α-cristobalite SiO2(101) with 4.9 single silanols per nm², band of the Si-O stretch of O bonded to Hf and Si (mixed with the Hf-O stretch of O bonded to Hf and Si; one mode per cell) at the reacting site before the step O-HfCl3* + H2O → O-HfCl2(OH)* + HCl (earlier: HfCl4 binds at O-H and loses Cl as HCl), 1.6 nm² cell by rev-vdW-DF2 (remark: such values missed their lab check in r2SCAN+rVV10) => harmonic vibrational wavenumber ν̃ 997 cm⁻¹
Ta_6 on single-layer WSe2, most stable cluster geometry obtained, surface reaction not included by HSE06+D3(BJ)//r2SCAN+rVV10 (remark: the same calculation in r2SCAN+rVV10 missed its lab check) => cluster binding energy per atom with respect to atoms in vacuum (> 0 if bound) 5.31 eV
aqueous cleavage of the Si-N bond of Si(SiH3)(NH2)2-NHSiH3 (a cluster model of silicon-rich nitride) by F⁻, 3 additional explicit H₂O, etchant at 1 mol L⁻¹, associative reaction path by PBE0-D3(BJ)/SMD//B3LYP-D4 (remark: this method missed its lab check; the vibrations don't confirm a saddle) => free energy at 25 °C of the third activated complex (cleavage of the Si-N bond) with the separated reactants taken as zero 79.3 kJ/mol
solid Rh(C8H12)(C9H7) (C8H12 has SMILES CC1=C(C)C(C)=C1C, C9H7 has SMILES c1cc[c-]2cccc2c1), molecular crystal, space group P21, 2 formula units per primitive cell, hypothetical packing copied from the Co analogue by PBE0-D4//rev-vdW-DF2 (remark: the same calculation in rev-vdW-DF2 missed its lab check on differences between like compounds; melting and decomposition are ignored; this method overstates metal-organics' vapor pressures, on average over tenfold) => log10(p_vap/Pa) at 25 °C 0.8, log10(p_vap/Pa) at 75 °C 3.1, log10(p_vap/Pa) at 125 °C 4.7, sublimation temperature at 1 Torr vapor pressure 325 K
periclase (MgO), Fe_i defect by r2SCAN with HSE06 band edges (remark: a lower state may be missing) => highest thermodynamically stable charge state 3 e, lowest stable charge state 0.00 e
product complex of the gas-phase ligand exchange MoCp2Cl2 + AlH3 → MoHCp2Cl + AlH2Cl, S = 0 by PBE0-D3(BJ)//ωB97X-D3(BJ) (remark: not checked against measurements) => H(298 K) − ΣH(free reactants, 298 K) -242.5 kJ/mol
amorphous Ga2O3, Ga atom (bonded to 5 O; to 4 O without the defect; 2.49 Å from the defect) at interstitial H (charge +1; as a hydroxyl; nearest metals Ga at 2.4 Å, Ga at 2.5 Å, Ga at 2.5 Å, Ga at 2.7 Å and Ga at 2.8 Å) by LAK on r2SCAN geometries (remark: such values missed their lab check; a learned potential made the glass) => quadrupole interaction constant C_Q of the ⁷¹Ga nucleus -19.6 MHz
a-InGaZnO4 (cooling rate 270 K/ps), In atom (with a share of the trapped electrons; neighbours O at 2.17, 2.23, 2.35 and 2.37 Å; nearest metal Ga at 2.71 Å; 1.99 Å from the defect) at an O vacancy (charge 0; the missing O was bonded to 1 In and 2 Ga; nearest metals Ga at 1.7 Å, In at 2.0 Å, Ga at 2.1 Å, Ga at 3.0 Å and Zn at 3.3 Å) by DFT (r2SCAN) (remark: a learned potential made the glass) => number of s electrons gained within the atom's sphere on introducing the defect 0.14